Simulation summary

the decomposition of surface-bound HCOOH to surface-bound COOH and hydrogen adatom on Rh(211) was studied in optB88-vdW//rev-vdW-DF2 (remark: not checked against measurements), where its reaction energy at infinite separation of the adsorbed species equals -0.51 eV.
Within rev-vdW-DF2//r2SCAN+rVV10, the reaction O-H* + SiMe3(NMe2) → O-SiMe3* + HNMe2 (first ligand exchange) on α-quartz SiO2(10-10) with 7.6 vicinal silanols per nm² (1.31 nm² supercell) (remark: not checked against measurements; other bonds change too) is found to have a reaction energy ΔE, separated reactants → separated products of -0.67 eV, an E(adsorbed products) − E(separated reactants), before desorption of -1.68 eV and a product desorption energy of 1.02 eV.
Within RPBE//rev-vdW-DF2, Si-terminated CoSi2(111): SiHOC(CH3)(CHC(CH3)(O))* -> SiOC(CH3)(CHC(CH3)(O))* + H* (remark: not checked against measurements) is found to have a reaction energy at infinite separation of the adsorbed species of -0.45 eV.
the reaction Ni(CH2CHCH2)(Cp)* → Ni(Cp)* + CH2CHCH2* on Al/Ni-terminated NiAl(110) was studied in RPBE//rev-vdW-DF2 (remark: this method puts whole depositions too far uphill), where its reaction energy at infinite separation of the adsorbed species equals -0.71 eV.
the reaction IrHF5* + H* → IrF5* + H2* on Al/Ir-terminated IrAl(110) was studied in rev-vdW-DF2 (remark: this method puts whole depositions too far uphill), where its reaction energy at infinite separation of the adsorbed species equals 0.22 eV.
Within RPBE//rev-vdW-DF2, the decomposition of the SiCl adsorbate to Cl and Si adatoms on molybdenum (111) (remark: not checked against measurements) is found to have a reaction energy at infinite separation of the adsorbed species of -1.08 eV.
the decomposition of surface-bound HCO to surface-bound CH and oxygen adatom on Ir(211) was studied in rev-vdW-DF2 (remark: not checked against measurements), where its reaction energy at infinite separation of the adsorbed species equals -0.40 eV.
the reaction ScHCp2* + H* → ScCp2* + H2* on Al/Sc-terminated Al3Sc(111) was studied in r2SCAN+rVV10//rev-vdW-DF2 (remark: this method puts whole depositions too far uphill), where its reaction energy at infinite separation of the adsorbed species equals 0.64 eV.
Within optB88-vdW//rev-vdW-DF2, the decomposition of surface-bound CH3CH2OH to surface-bound CH2CH2OH and hydrogen adatom on Co(0001) (remark: not checked against measurements) is found to have a reaction energy at infinite separation of the adsorbed species of 0.24 eV.
The etch step (*Si)SiBr3 → *SiBr + SiBr2(g) (SiBr2 leaving; once the site has reacted with 2 HBr) on (2×1) Si(100) with one hydrogen atom chemisorbed on each atom of the surface dimers (cell area 1.18 nm²) was studied in r2SCAN+rVV10 (remark: this method missed its lab check on desorption; may include the relief of strain in an etched pit), where its energy of reaction to form the isolated products equals 1.74 eV and its desorption energy of the gas-phase product equals 0.43 eV.
Within RPBE//rev-vdW-DF2, the formation of Ir(CO)3* and HCl* from IrCl(CO)3* and H* on the Si-terminated (011) facet of IrSi (unit cell with b < a < c) (remark: this method puts whole depositions too far uphill) is found to have a reaction energy at infinite separation of the adsorbed species of 0.56 eV.
Within optB88-vdW//rev-vdW-DF2, the reaction HCO* → CO* + H* on Al/Co-terminated CoAl(110) (remark: not checked against measurements) is found to have a reaction energy at infinite separation of the adsorbed species of -1.10 eV.
Within r2SCAN+rVV10//rev-vdW-DF2, H atom transfer from adsorbed SiH3I to the Si-terminated NbSi2(10-12) surface, leaving SiH2I* (remark: not checked against measurements; a bond is so stretched that an adsorbate may be little more than its pieces) is found to have a reaction energy at infinite separation of the adsorbed species of -1.39 eV.
Within rev-vdW-DF2//r2SCAN+rVV10, the reaction Ru(tmm)(CO)3 → RuC7H6O3* (in which its C bonds to the surface's O; Ru(tmm)(CO)3 = tricarbonyl(trimethylenemethane)ruthenium) on hydroxylated ZrO2(-111) in the monoclinic phase, with 4.5 bridging OH/nm² (surface cell area 1.33 nm²) (remark: not checked against measurements) is found to have an annealed-surface reaction energy, separated reactants to adsorbed products of -0.32 eV.
Within r2SCAN+rVV10//rev-vdW-DF2, the reaction CH3CHC* → CH2CHC* + H* on Si-terminated hexagonal MoSi2(10-11) (remark: not checked against measurements) is found to have a reaction energy at infinite separation of the adsorbed species of 0.01 eV.
the reaction TiF4* + SiH3* → TiF3* + SiH3F* on Si-terminated C49-TiSi2(021) (axes a < c < b) was studied in rev-vdW-DF2 (remark: this method puts whole depositions too far uphill; the surface itself rearranges), where its reaction energy at infinite separation of the adsorbed species equals -0.11 eV.